1T-TiS$_2$, Ca atom occupying a Ti lattice site, 1 in 9 by DFT-LDA (remark: doubtful: it includes the strain energy of another functional's geometry) => substitution energy 1.7 eV
MnP-type PdSi [Pnma], As substituting for Pd, 1 in 16 by HSE => density of states within about 0.4 eV of the Fermi level 0.255 states/eV per atom